formula	case	theory	remark	result
silicon-doped tetragonal-phase Hf₀.₅Zr₀.₅O₂ (P42/nmc), doping level 6.25% of cation sites	clamped to the polar phase's (001) plane at +2% biaxial strain, in its own lowest orientation, one quasi-random Hf15Zr15Si2O64 cell	r²SCAN+rVV10	the tetragonal cell is distorted, and is tetragonal only on average	effective CN of Si 4.0; average bond distance of Si to its bonded neighbors 1.673 Å; effective CN of Hf 6.0; average bond distance of Hf to its bonded neighbors 2.115 Å; effective CN of Zr 6.3; average bond distance of Zr to its bonded neighbors 2.141 Å
silicon-doped HfO₂ in the polar Pca2_1 phase, Si on 6.25% of cation sites	clamped to the polar phase's (111) plane at -1% biaxial strain, in its own lowest orientation, one quasi-random Hf30Si2O64 cell	r²SCAN+rVV10	-	effective CN of Si 4.8; average bond distance of Si to its bonded neighbors 1.751 Å; effective CN of Hf 6.4; average bond distance of Hf to its bonded neighbors 2.111 Å; effective CN of O 3.1; average bond distance of O to its bonded neighbors 2.068 Å
polar orthorhombic (Pca2_1) ZrO₂, Si on 6.25% of cation sites, dopants filling adjacent cation planes in turn, planes normal to the polar phase's c axis	stress-free, Zr30Si2O64 cell	r²SCAN+rVV10	-	effective CN of Si 4.7; average bond distance of Si to its bonded neighbors 1.736 Å; effective CN of Zr 6.4; average bond distance of Zr to its bonded neighbors 2.132 Å; effective CN of O 3.0; average bond distance of O to its bonded neighbors 2.083 Å